Calculated properties

Crystal	Space group	System	Theory	Remark	Largest principal value of the r2SCAN BTE lattice thermal conductivity tensor at 300 K [W/m·K]	Average lattice thermal conductivity κL at 300 K without isotope scattering (Boltzmann transport equation, r2SCAN) [W/m·K]	Lattice thermal conductivity along the a axis at 300 K from the Boltzmann transport equation with r2SCAN [W/m·K]	Component of the lattice thermal conductivity tensor along b at 300 K (DFT-r2SCAN, BTE) [W/m·K]	Lattice thermal conductivity along [001] at 300 K obtained by solving the BTE with r2SCAN force constants [W/m·K]
LaGaTe₂	Cmcm	temperature: 300	r²SCAN+rVV10	without scattering by electrons; metallic, and in good metals electrons carry most of the heat; the lattice part leaves out scattering by electrons, so may be too high	6.09	4.13	4.13	1.99	6.09